A H interstitial paired with B replacing Ga in GaAs (0 charge state, S = 1/2, near-C3v symmetry) was studied in HSE06, where its total spin-up minus spin-down population of the As atoms equals 0.68 electrons, its total spin-up minus spin-down population of the B atoms equals 0.11 electrons, its total spin-up minus spin-down population of the Ga atoms equals 0.09 electrons and its total spin-up minus spin-down population of the H atoms equals 0.12 electrons.